Calculated properties

r2SCAN meta-GGA predicts that rubidium vanadium sulfide (RbV16S4) (Cmmm) has a volume of 15.7 Å3/atom.
r2SCAN meta-GGA predicts that intermetallic HfFe (Fd-3m) has a site magnetic moment (max.) of 2.50 μ_B, a spontaneous magnetization of 0.50 T, a magnitude of the spin polarization at the Fermi level of 18 % and an energy by which FM order is favored over the best competing order of 183 meV per magnetic atom.
r²SCAN+U gives the (100) surface of Cu3Al2W2O12 (Pn-3) an ionization energy of 6.39 eV.
r2SCAN meta-GGA gives Ga2CdGeAs4 (I-42m) a bulk modulus B0 of 66 GPa.
r2SCAN meta-GGA predicts that a (103) slab of lanthanum aluminum oxide (La3Al2O7) (I4/mmm) has a workfunction of 2.09 eV.
the study of a defect (r²SCAN, along one configuration coordinate) gives a substitutional As impurity at the Se site in Zn4Se3S (P-43m) a Huang–Rhys parameter S of the defect center of 13.3 and a room-temperature spectral width of the acceptor emission of 0.31 eV.
r2SCAN meta-GGA predicts that Ti4GeN3 (R-3m) has a formation energy ΔEcp relative to the most competing phases of 51 meV/atom and a N(EF) of 0.56 per eV per atom.
r2SCAN meta-GGA gives BaSrMg2Ta2N6 (P21/m) a ρ_calc of 6.95 g/cm³, a formation energy ΔEcp relative to the most competing phases of 14 meV/atom and a cohesive energy of the solid of 5.63 eV per atom.
r2SCAN meta-GGA gives protactinium nickel phosphide (Pa2Ni9P) (P-6m2) a volume of 13.2 Å3/atom.
r2SCAN meta-GGA gives CaGd2O3 (I4/mmm) a ρ_calc of 7.81 g/cm³, a formation energy ΔEcp relative to the most competing phases of 98 meV/atom, a cohesive energy of the solid of 6.15 eV per atom and a N(EF) of 0.18 per eV per atom.
r2SCAN meta-GGA predicts that a (0001) slab of titanium tin nitride (Ti13Sn8N7) (R3m) has a surface energy γ of 0.36 J m-2.
r²SCAN+rVV10 predicts that a (118) slab of gallium telluride (Ga2Te3) (I-4) has a surface energy γ of 0.42 J m-2.
r2SCAN meta-GGA predicts that a (001) slab of Bi2Ta4Ti2HfNa (P4/mmm) has a workfunction of 2.25 eV.
r2SCAN meta-GGA predicts that the (310) surface of YFe4Pt2 (P42/mnm) has a surface energy γ of 1.83 J m-2.
r²SCAN+rVV10 predicts that CsRbTaVN4 (I-4) has a volume of 18.8 Å3/atom.
r2SCAN meta-GGA gives Rb6V2O7(O2) (P21) a shear modulus of 12 GPa and a modulus of elasticity in tension of 31 GPa.